Computed values

compound & symmetry & method & result \\
\hline
C$_{14}$H$_{17}$N$_{3}$S & P-1 & r2SCAN + SOC & valence spin splitting 0.00 meV; valence spin splitting coefficient α 0.00 eV Å; conduction spin splitting 0.00 meV; conduction spin splitting coefficient α 0.00 eV Å \\
C3H3InO6 & P63 & r2SCAN + SOC & valence spin splitting 0.00 meV; conduction spin splitting 0.00 meV \\
La$_{3}$O$_{8}$Re & Cmcm & r2SCAN + SOC & valence spin splitting 0.00 meV; valence spin splitting coefficient α 0.00 eV Å; conduction spin splitting 0.00 meV; conduction spin splitting coefficient α 0.00 eV Å \\
F$_{6}$NaRbTe & P312 & r2SCAN + SOC & valence spin splitting 4 meV; conduction spin splitting 0.00 meV \\
F$_{4}$Ti & P2$_{1}$/c & r2SCAN + SOC & valence spin splitting 0.00 meV; valence spin splitting coefficient α 0.00 eV Å; conduction spin splitting 0.00 meV; conduction spin splitting coefficient α 0.00 eV Å \\
Rb3TaS4 & Pnma & r2SCAN + SOC & valence spin splitting 0.00 meV; valence spin splitting coefficient α 0.00 eV Å; conduction spin splitting 0.00 meV; conduction spin splitting coefficient α 0.00 eV Å \\
Cd$_{2}$Ge$_{2}$K$_{2}$O$_{7}$ & P-31m & r2SCAN + SOC & valence spin splitting 0.00 meV; valence spin splitting coefficient α 0.00 eV Å; conduction spin splitting 0.00 meV; conduction spin splitting coefficient α 0.00 eV Å \\
C13H9ClN2O2S & P-1 & r2SCAN + SOC & valence spin splitting 0.00 meV; valence spin splitting coefficient α 0.00 eV Å; conduction spin splitting 0.00 meV; conduction spin splitting coefficient α 0.00 eV Å \\
Cs3AgF6 & I4/mmm & r2SCAN + SOC & valence spin splitting 0.00 meV; valence spin splitting coefficient α 0.00 eV Å; conduction spin splitting 0.00 meV; conduction spin splitting coefficient α 0.00 eV Å \\
spinel Ga$_{2}$O$_{4}$Zn & Fd-3m & r2SCAN + SOC & valence spin splitting 0.00 meV; valence spin splitting coefficient α 0.00 eV Å; conduction spin splitting 0.00 meV; conduction spin splitting coefficient α 0.00 eV Å \\
HN$_{6}$P$_{3}$Sr & P2$_{1}$/c & r2SCAN + SOC & valence spin splitting 0.00 meV; valence spin splitting coefficient α 0.00 eV Å; conduction spin splitting 0.00 meV; conduction spin splitting coefficient α 0.00 eV Å \\
C6H6B2O4F2 & P-1 & r2SCAN + SOC & valence spin splitting 0.00 meV; valence spin splitting coefficient α 0.00 eV Å; conduction spin splitting 0.00 meV; conduction spin splitting coefficient α 0.00 eV Å \\
C$_{28}$H$_{36}$N$_{2}$ & P-1 & r2SCAN + SOC & valence spin splitting 0.00 meV; valence spin splitting coefficient α 0.00 eV Å; conduction spin splitting 0.00 meV; conduction spin splitting coefficient α 0.00 eV Å \\
O$_{3}$TaZn & P-1 & r2SCAN + SOC & valence spin splitting 0.00 meV; valence spin splitting coefficient α 0.00 eV Å; conduction spin splitting 0.00 meV; conduction spin splitting coefficient α 0.00 eV Å \\
AlO$_{4}$V & Cmcm & r2SCAN + SOC & valence spin splitting 0.00 meV; valence spin splitting coefficient α 0.00 eV Å; conduction spin splitting 0.00 meV; conduction spin splitting coefficient α 0.00 eV Å \\
Br$_{6}$Ga$_{2}$InY & R3 & r2SCAN + SOC & valence spin splitting 7 meV; valence spin splitting coefficient α 0.14 eV Å; conduction spin splitting 31 meV; conduction spin splitting coefficient α 0.21 eV Å \\
Br$_{4}$LiTlZn & P2$_{1}$/m & r2SCAN + SOC & valence spin splitting 0.00 meV; valence spin splitting coefficient α 0.00 eV Å; conduction spin splitting 0.00 meV; conduction spin splitting coefficient α 0.00 eV Å \\
C$_{18}$H$_{18}$O$_{4}$ & P-1 & r2SCAN + SOC & valence spin splitting 0.00 meV; valence spin splitting coefficient α 0.00 eV Å; conduction spin splitting 0.00 meV; conduction spin splitting coefficient α 0.00 eV Å \\
Al$_{4}$Ba$_{6}$La$_{2}$O$_{15}$ & P2/c & r2SCAN + SOC & valence spin splitting 0.00 meV; valence spin splitting coefficient α 0.00 eV Å; conduction spin splitting 0.00 meV; conduction spin splitting coefficient α 0.00 eV Å \\
AgH$_{3}$C$_{5}$O$_{3}$S & P-1 & r2SCAN + SOC & valence spin splitting 0.00 meV; valence spin splitting coefficient α 0.00 eV Å; conduction spin splitting 0.00 meV; conduction spin splitting coefficient α 0.00 eV Å \\
AuCoS$_{2}$ & P6$_{3}$/mmc & r2SCAN + SOC & valence spin splitting 0.00 meV; valence spin splitting coefficient α 0.00 eV Å; conduction spin splitting 0.00 meV; conduction spin splitting coefficient α 0.00 eV Å \\
Ca$_{2}$LaO$_{6}$Pa & R3 & r2SCAN + SOC & valence spin splitting 130 meV; conduction spin splitting 44 meV \\
CsF$_{7}$K$_{2}$Mg$_{2}$ & I4/mmm & r2SCAN + SOC & valence spin splitting 0.00 meV; valence spin splitting coefficient α 0.00 eV Å; conduction spin splitting 0.00 meV; conduction spin splitting coefficient α 0.00 eV Å \\
B$_{2}$Ba$_{2}$O$_{5}$ & P2$_{1}$/c & r2SCAN + SOC & valence spin splitting 0.00 meV; valence spin splitting coefficient α 0.00 eV Å; conduction spin splitting 0.00 meV; conduction spin splitting coefficient α 0.00 eV Å \\
Cs$_{2}$I$_{5}$Sb & I4mm & r2SCAN + SOC & valence spin splitting 34 meV; valence spin splitting coefficient α 0.41 eV Å; conduction spin splitting 22 meV; conduction spin splitting coefficient α 0.28 eV Å \\
AlCsP$_{2}$S$_{3}$Se$_{4}$ & C2 & r2SCAN + SOC & valence spin splitting 8 meV; valence spin splitting coefficient α 0.13 eV Å; conduction spin splitting 25 meV; conduction spin splitting coefficient α 0.09 eV Å \\
Cl$_{4}$H$_{3}$K & R-3c & r2SCAN + SOC & valence spin splitting 0.00 meV; valence spin splitting coefficient α 0.00 eV Å; conduction spin splitting 0.00 meV; conduction spin splitting coefficient α 0.00 eV Å \\
Ca5N2S2 & C2/m & r2SCAN + SOC & valence spin splitting 0.00 meV; valence spin splitting coefficient α 0.00 eV Å; conduction spin splitting 0.00 meV; conduction spin splitting coefficient α 0.00 eV Å \\
CaY2S4 & Pnma & r2SCAN + SOC & valence spin splitting 0.00 meV; valence spin splitting coefficient α 0.00 eV Å; conduction spin splitting 0.00 meV; conduction spin splitting coefficient α 0.00 eV Å \\
AgIn$_{5}$S$_{8}$ & P-42m & r2SCAN + SOC & valence spin splitting 0.00 meV; conduction spin splitting 0.00 meV \\
C$_{19}$H$_{16}$N$_{2}$O & P-1 & r2SCAN + SOC & valence spin splitting 0.00 meV; valence spin splitting coefficient α 0.00 eV Å; conduction spin splitting 0.00 meV; conduction spin splitting coefficient α 0.00 eV Å \\
FrRb2Au3Sb2 & R-3m & r2SCAN + SOC & valence spin splitting 0.00 meV; valence spin splitting coefficient α 0.00 eV Å; conduction spin splitting 0.00 meV; conduction spin splitting coefficient α 0.00 eV Å \\